Simulation summary

We ran r²SCAN on W₃Si₂Ge₄ (Fmm2) (remark: doubtful: it includes the strain energy of another functional's geometry) and found that its energy of mixing from WSi2 and WGe2 in the I4/mmm structure is 25.48 meV/atom.